amorphous InGaZnO4 (cooled at 270 K/ps), In atom (bonded to 5 O at 2.09 to 2.19 Å), defect-free, quenched sample 5 by LAK on r2SCAN geometries (remark: such values missed their lab check, which had only other elements; a learned potential made the glass; the sign means little, as η is near 1) => quadrupole coupling C_Q of ¹¹⁵In -188 MHz
B at the coincidence interface of Mo(110) with N-terminated WC-type TaN(0001), one solute atom per 1.05 nm², matched at 15:14 surface cells, rotated by 0.4°, TaN strained by 1.4% and -0.7% by DFT (PBEsol) (remark: the same calculation in r2SCAN missed its lab check; an idealized interface, with no sites tried inside the TaN; the fracture surfaces are metastable) => Rice-Wang change in the work of separation per solute atom (negative if embrittling) (solute on the Mo fracture surface) -0.86 eV
B-Ta2O5 (C2/c), interstitial H by DD-RSH-CAM => distance from the H atom to its nearest neighbour, O (charge +1) 0.96 Å, distance from the H atom to its nearest neighbour, O (charge 0) 0.96 Å, distance from the H atom to its nearest neighbour, Ta (charge -1) 1.84 Å
O atom transfer from adsorbed CH3CCHC(CH3)O to the Al-terminated θ-CuAl2(001) surface, leaving CH3CCHCCH3* by r2SCAN+rVV10//rev-vdW-DF2 (remark: the same calculation in rev-vdW-DF2 missed its lab check) => activation barrier from the adsorbed reactant 0.38 eV
freestanding (011)-oriented Hf0.5Zr0.5O2 thin film 8 cation layers thick, cut from the ferroelectric orthorhombic Pca2_1 phase, polar c axis, layer-by-layer Hf/Zr ordering, 1 adsorbed H2O per face per 37 Å² surface unit cell by LDA on r2SCAN+rVV10 geometries (remark: not checked against measurements; includes the effect of the field from its faces' net charge; it may have no barrier to the lower form; only metastable) => excess energy per surface area (mean of both faces, relative to the crystal and free H2O at 0 K) 0.962 J/m², energy relative to the bulk monoclinic (P21/c) phase and free H2O at 0 K 324.6 meV per cation
InMe3 adsorbed on fluorinated α-Al2O3(0001), with 15.3 bridging F per nm², molecularly adsorbed at 0.73 per nm² by r2SCAN+rVV10 => net Bader charge on the adsorbate 0.04 e, vacuum level shift on adsorption 0.02 eV
gaseous ScCp2(OH) by PBE0-D3(BJ) => shortest Sc-C distance (centre to ligand) 2.467 Å, longest Sc-C distance (centre to ligand) 2.503 Å, Sc-O distance (centre to ligand) 1.914 Å, intrinsic atomic orbital charge on the central Sc 1.36 e, Bader charge on the central Sc 1.91 e
wz-AlN with a cation-site Gd concentration of 33.3%, (0001) film, -3% epitaxial strain, one Al32Gd16N48 SQS supercell, single-domain state by DFT (PBEsol) (remark: not checked against measurements) => piezoelectric constant e33 1.08 C/m², piezoelectric constant e31 -0.87 C/m², piezoelectric constant e15 -0.80 C/m², piezoelectric constant e31,f of a clamped film -1.37 C/m²